Computed values

Tl₃Fe₂Cl₉ in P6₃mc (transition: Curie) was studied in r²SCAN+U+rVV10 fit to orders, Monte Carlo, where its T_C (energy-mapping method) equals 108 K.
Within r²SCAN fit to orders, Monte Carlo, KMnF4 in R-3 (transition: Curie) is found to have a T_C (energy-mapping method) of 96 K.
Within r²SCAN+U+rVV10 fit to orders, Monte Carlo, Li3Ni4O7 in R3 is found to have a T_C (energy-mapping method) of 195 K.
pyrochlore Mn₂In₂O₇ (transition: Curie) was studied in r²SCAN fit to orders, Monte Carlo, where its T_C (energy-mapping method) equals 98 K. In the lab, it shows a Curie temperature of 120 K (pyrochlore).